First-principles data

YLi2 in Fd-3m by MACE-MPA-0 (machine-learned potential) → volume per atom 23.4 Å3/atom